Simulation summary

Compound	Case	Functional	Remark	Result
layered hexagonal (held flat) GaN with Li on 8.33% of the cation sites and Ti on 16.7% of the cation sites	stress-free, one quasi-random Ga36Ti8Li4N48 cell	r2SCAN+rVV10	-	cell volume divided by the number of cation sites 21.99 Å³; c/a ratio 1.352
Y-substituted polar orthorhombic Hf0.25Zr0.75O2 with Y on 12.5% of cation sites and 3.12% of the O sites vacant to compensate it	zero stress, one Zr21Hf7Y4O62 SQS supercell, coherent switching path through the t-phase	r2SCAN+rVV10	a more distorted form of the stress-free polar phase is lower	saddle-point volume per cation site 34.20 Å³; calculated band gap (at the transition state) 4.27 eV
antipolar orthorhombic (Pbca) HfO2 with La on 6.25% of the cation sites and Ta on 6.25% of the cation sites	clamped to the polar phase's (001) plane at -2% biaxial strain, in its own lowest orientation, one quasi-random Hf28La2Ta2O64 cell	r2SCAN+rVV10	-	cell volume divided by the number of cation sites 33.49 Å³; mean in-plane stress (tensile positive) -0.1 GPa
antipolar orthorhombic (Pbca) Hf0.5Zr0.5O2 with Al on 6.25% of the cation sites, Gd on 6.25% of the cation sites and compensating vacancies on 3.12% of the O sites	stress-free, one quasi-random Hf14Zr14Al2Gd2O62 cell	r2SCAN+rVV10	-	cell volume divided by the number of cation sites 33.27 Å³
Ti-doped orthorhombic Pbcn HfO2 with 6.25% of cation sites doped	+1% biaxial strain relative to the polar phase's (001) plane, lowest-energy orientation for this phase, one Hf30Ti2O64 SQS cell	r2SCAN+rVV10	-	cell volume divided by the number of cation sites 36.94 Å³; mean in-plane stress (tensile positive) 9.0 GPa
tetragonal (P42/nmc) HfO2:Lu with Lu at a cation-site fraction of 6.25% and compensating V_O at an O-site fraction of 1.56%	+2% biaxial strain relative to the polar phase's (111) plane, lowest-energy orientation for this phase, one Hf30Lu2O63 SQS cell	r2SCAN+rVV10	the tetragonal cell is distorted, and is tetragonal only on average	cell volume divided by the number of cation sites 33.63 Å³; mean in-plane stress (tensile positive) 2.3 GPa
vacancy-compensated Sn-doped zinc-blende Zn0.67Mg0.33O (Sn on 4.17% and vacancies on 4.17% of cation sites)	cell and ions relaxed to zero stress, single Zn28Mg16Sn2O48 SQS cell	r2SCAN+rVV10	-	cell volume divided by the number of cation sites 23.83 Å³
wurtzite GaN with Mg on 16.7% of the cation sites and Ti on 16.7% of the cation sites	(0001) film at -2% biaxial strain, one quasi-random Ga32Mg8Ti8N48 cell, uniform polarization reversal through the layered hexagonal structure	r2SCAN+rVV10	-	saddle-point volume per cation site 21.95 Å³; c/a at the transition state 1.600; calculated band gap (at the transition state) 1.51 eV
In+Lu co-substituted AlN in the zinc blende structure (cation site fractions: In 4.17%, Lu 4.17%)	cell and ions relaxed to zero stress, single Al44In2Lu2N48 SQS cell	r2SCAN+rVV10	-	cell volume divided by the number of cation sites 21.59 Å³
ZnO in the NaCl (B1) structure containing 4.17% lithium and 4.17% yttrium on the metal sites	cell and ions relaxed to zero stress, single Zn44Li2Y2O48 SQS cell	r2SCAN+rVV10	-	cell volume divided by the number of cation sites 19.59 Å³
Gd-substituted polar orthorhombic Hf0.75Zr0.25O2 with Gd on 12.5% of cation sites and 3.12% of the O sites vacant to compensate it	zero stress, one Hf21Zr7Gd4O62 SQS supercell, coherent switching path through the t-phase	r2SCAN+rVV10	4f levels left out	saddle-point volume per cation site 34.10 Å³; calculated band gap (at the transition state) 4.44 eV
Ca/Ti co-substituted Al0.75Sc0.25N in the layered hexagonal phase, kept flat, with cation-site fractions of 8.33% and 8.33%, respectively	cell and ions relaxed to zero stress, single Al28Sc12Ti4Ca4N48 SQS cell	r2SCAN+rVV10	-	cell volume divided by the number of cation sites 22.50 Å³; c/a ratio 1.249
Ba-substituted polar orthorhombic ZrO2 with Ba on 6.25% of cation sites and 3.12% of the O sites vacant to compensate it	0% biaxial strain relative to the polar phase's (111) plane, lowest-energy orientation for this phase, one Zr30Ba2O62 SQS cell	r2SCAN+rVV10	-	cell volume divided by the number of cation sites 34.53 Å³; mean in-plane stress (tensile positive) -0.2 GPa
polar orthorhombic (Pca21) HfO2 with Se on 1.56% of the anion sites	lowest unconstrained ferroelectric switching pathway identified for 32 f.u., Hf32O63Se supercell, zero external stress	r2SCAN+rVV10	-	saddle-point volume per cation site 33.48 Å³; calculated band gap (at the transition state) 3.66 eV
Pca2₁ HfO2 with 6.25% Sn on the cation sites	(001) film, equibiaxial strain 0%, one SQS realization (Hf30Sn2O64), lowest unconstrained path found for polarization switching in 32 f.u.	r2SCAN+rVV10	-	saddle-point volume per cation site 33.17 Å³; calculated band gap (at the transition state) 4.45 eV
Pca2₁ Hf0.5Zr0.5O2 with 12.5% Ce on the cation sites	(001) film, equibiaxial strain +2%, one SQS realization (Hf14Zr14Ce4O64), lowest unconstrained path found for polarization switching in 32 f.u.	r2SCAN+rVV10	-	saddle-point volume per cation site 35.65 Å³; calculated band gap (at the transition state) 2.28 eV
ZrO2 + 12.5 at.% Ti (cation basis), orthorhombic Pbca, antipolar	-2% biaxial strain relative to the polar phase's (001) plane, lowest-energy orientation for this phase, one Zr28Ti4O64 SQS cell	r2SCAN+rVV10	-	cell volume divided by the number of cation sites 33.08 Å³; mean in-plane stress (tensile positive) 1.5 GPa
cubic (B1) AlN with 2.08% cation-site Ca and 2.08% anion-site O substitution	cell and ions relaxed to zero stress, single Al47CaN47O SQS cell	r2SCAN+rVV10	-	cell volume divided by the number of cation sites 16.65 Å³
GaN in the NaCl (B1) structure containing 4.17% lithium and 4.17% phosphorus on the metal sites	cell and ions relaxed to zero stress, single Ga44Li2P2N48 SQS cell	r2SCAN+rVV10	-	cell volume divided by the number of cation sites 18.68 Å³
Ba/Ta co-doped tetragonal HfO2 (P42/nmc) with 3.12% Ba and 6.25% Ta on the cation sites	cell and ions relaxed to zero stress, single Hf29Ta2BaO64 SQS cell	r2SCAN+rVV10	the tetragonal cell is distorted, and is tetragonal only on average	cell volume divided by the number of cation sites 33.48 Å³
Sr and Ge co-doped wurtzite GaN (12.5% and 12.5% of cation sites, respectively)	zero stress, single Ga36Sr6Ge6N48 SQS, lowest-energy unconstrained switching path found, 48 f.u. reversed	r2SCAN+rVV10	-	saddle-point volume per cation site 24.94 Å³; c/a at the transition state 1.625; calculated band gap (at the transition state) 0.89 eV
antipolar orthorhombic (Pbca) ZrO2 with Sc on 9.38% of the cation sites and V on 9.38% of the cation sites	stress-free, one quasi-random Zr26Sc3V3O64 cell	r2SCAN+rVV10	-	cell volume divided by the number of cation sites 32.89 Å³
Cd-substituted wurtzite ZnS (8.33% cation-site substitution)	zero stress, single Zn44Cd4S48 SQS, lowest-energy unconstrained switching path found, 48 f.u. reversed	r2SCAN+rVV10	-	saddle-point volume per cation site 40.54 Å³; c/a at the transition state 1.644; calculated band gap (at the transition state) 2.63 eV
Zn and Zr co-doped wurtzite AlN (16.7% and 16.7% of cation sites, respectively)	(0001) film, equibiaxial strain +3%, one SQS realization (Al32Zn8Zr8N48), lowest unconstrained path found for polarization switching in 48 f.u.	r2SCAN+rVV10	-	saddle-point volume per cation site 23.39 Å³; c/a at the transition state 1.480; calculated band gap (at the transition state) 1.96 eV
In/La co-substituted AlN in the layered hexagonal phase, kept flat, with cation-site fractions of 16.7% and 16.7%, respectively	cell and ions relaxed to zero stress, single Al32In8La8N48 SQS cell	r2SCAN+rVV10	-	cell volume divided by the number of cation sites 25.02 Å³; c/a ratio 1.353
Mg/Ge co-substituted AlN in the layered hexagonal phase, kept flat, with cation-site fractions of 16.7% and 16.7%, respectively	cell and ions relaxed to zero stress, single Al32Mg8Ge8N48 SQS cell	r2SCAN+rVV10	-	cell volume divided by the number of cation sites 20.28 Å³; c/a ratio 1.268
Li/Ta co-substituted GaN in the layered hexagonal phase, kept flat, with cation-site fractions of 8.33% and 8.33%, respectively	cell and ions relaxed to zero stress, single Ga40Li4Ta4N48 SQS cell	r2SCAN+rVV10	-	cell volume divided by the number of cation sites 22.40 Å³; c/a ratio 1.398
Er-substituted polar orthorhombic Hf0.5Zr0.5O2 with Er on 6.25% of cation sites and 1.56% of the O sites vacant to compensate it	(001) film, equibiaxial strain -2%, one SQS realization (Hf15Zr15Er2O63), lowest unconstrained path found for polarization switching in 32 f.u.	r2SCAN+rVV10	4f levels left out	saddle-point volume per cation site 33.07 Å³; calculated band gap (at the transition state) 3.99 eV
Mg-substituted polar orthorhombic HfO2 with Mg on 3.12% of cation sites and 1.56% of the O sites vacant to compensate it	(001) epitaxial film, biaxial strain of +2%, alloy modelled by one Hf31MgO63 SQS, spatially uniform switching where the spacer layers turn polar and the polar layers turn into spacers	r2SCAN+rVV10	-	saddle-point volume per cation site 34.17 Å³; calculated band gap (at the transition state) 4.30 eV
polar orthorhombic ZrO2 (space group Pca2_1) with 6.25% of the cations replaced by La and 3.12% of the anions replaced by H	fully relaxed, one Zr30La2O62H2 SQS, uniform shift-across (SA) switching path through Pbcm, O passing through the cation planes	r2SCAN+rVV10	-	saddle-point volume per cation site 33.78 Å³; calculated band gap (at the transition state) 4.45 eV
rs-ZnO with 16.7 cation% Co	cell and ions relaxed to zero stress, single Zn40Co8O48 SQS cell	r2SCAN+rVV10	-	cell volume divided by the number of cation sites 19.20 Å³; total magnetic moment of the cell (spin only, ferromagnetic initialization) 24 μ_B
Al/F co-doped o-Hf0.5Zr0.5O2 (nonpolar Pbcn, Al on 6.25% of cation sites, F on 3.12% of anion sites)	cell and ions relaxed to zero stress, single Hf15Zr15Al2O62F2 SQS cell	r2SCAN+rVV10	-	cell volume divided by the number of cation sites 35.90 Å³